Simulation summary

crystal	space group	case	theory	remark	highest zone-center phonon [cm⁻¹]
CaMg2Cu4	No. 139	-	DFT (PBEsol)	without LO-TO splitting	418
RbVBr6	No. 12	-	N12	without LO-TO splitting	234
L12 Fe3Pt	No. 221	+2.4% biaxial strain in the (110) plane, other dimensions held	DFT (PBEsol)	without LO-TO splitting	268
Nb4VCrC2N4	No. 8	+1.5% biaxial strain in the (100) plane	DFT (PBEsol)	without LO-TO splitting	661
C15 NbCr2	-	+1.2% uniaxial strain along [110]	HSE06 hybrid DFT	doubtful: this method may have relaxed the cell to another structure than the given one; without LO-TO splitting	428
FrLuTe2	No. 194	-	r2SCAN meta-GGA	without LO-TO splitting	154
NiAs-type TiSe	-	+2% biaxial strain in the (11-20) plane, other dimensions held	HSE06 hybrid DFT	without LO-TO splitting	258
In3S2	No. 166	on the lattice of Sc3S2	HSE06 hybrid DFT	without LO-TO splitting	224
Hf2TiN	No. 194	-	SevenNet-0 (machine-learned potential)	without LO-TO splitting	484
AgIn5	No. 123	-	MACE-MPA-0 (machine-learned potential)	without LO-TO splitting	106
Sr2BaPbS4	No. 10	-	r2SCAN meta-GGA	without LO-TO splitting	252
Cs2SrCdBi2	No. 115	-	r2SCAN meta-GGA	without LO-TO splitting	138
PbGaAlS4	No. 125	-	HSE06 hybrid DFT	without LO-TO splitting	485
CsRbCaH4	No. 107	-	r2SCAN meta-GGA	without LO-TO splitting	1095
ordered Mg0.5Zn0.5Hf0.25Zr1.75	No. 107	-	DFT (PBEsol)	without LO-TO splitting	229
CsAuCuTe2	No. 67	-	DFT (PBEsol)	without LO-TO splitting	196
WSi3C4	Amm2	-	PET-OMAD-S (machine-learned potential)	without LO-TO splitting	810
ScHf3Zr2	No. 189	-	r2SCAN meta-GGA	without LO-TO splitting	221
RbHgBiF6	No. 149	-	DFT (PBEsol)	without LO-TO splitting	407
NiGe	No. 198	on the lattice of NiSi	HSE06 hybrid DFT	without LO-TO splitting	320
Ti5Ir	No. 65	-	r2SCAN meta-GGA	without LO-TO splitting	276
ordered GaSb0.4As0.6	No. 119	-	r2SCAN meta-GGA	without LO-TO splitting	261
Zn3V2O8	No. 2	-	HSE06 hybrid DFT	without LO-TO splitting	943
ordered Sn0.25Si0.75	No. 59	-2.25% biaxial strain in the (010) plane, other dimensions held	DFT-LDA	without LO-TO splitting	514
PtRh2Cd	No. 65	-	HSE03	without LO-TO splitting	239
HgCdSe2	Cm	on the lattice of HgCdS2	Stillinger-Weber (force field)	without LO-TO splitting	272
Fr2AgAsCl6	Fm-3m	-2.4% biaxial strain in the (001) plane	r2SCAN meta-GGA	without LO-TO splitting	272
AlB4N5	No. 82	-	GFN1-xTB (tight binding)	without LO-TO splitting	936
Pb3Zn2Te5	No. 119	-	r2SCAN meta-GGA	without LO-TO splitting	168
Ag2GeSe2Te	No. 36	-	r2SCAN meta-GGA	without LO-TO splitting	282
AgHg2InS4	I-42m	+1% uniaxial strain along [001]	r2SCAN meta-GGA	without LO-TO splitting	306
TlSbF6	C2/m	-	DFT (PBEsol)	without LO-TO splitting	598